Simulation summary

Calculations on Cs2 I6 Li1 Sb1 (space group #225) (+1.5% biaxial strain in (001), no Poisson relaxation) with HSE06@PBE yield a theoretical smallest valence-to-conduction band gap at the same k-point of 2.887 eV.